| Crystal | Space group | Case | Functional | r2SCAN rms vibrational amplitude of Ag per Cartesian direction at 0 K [Å] | r2SCAN rms vibrational amplitude of Ag per Cartesian direction at 298 K [Å] |
|---|---|---|---|---|---|
| ScAg2In4 | P4/mmm | element: Ag, at: R | r2SCAN, harmonic | 0.0455 | 0.120 |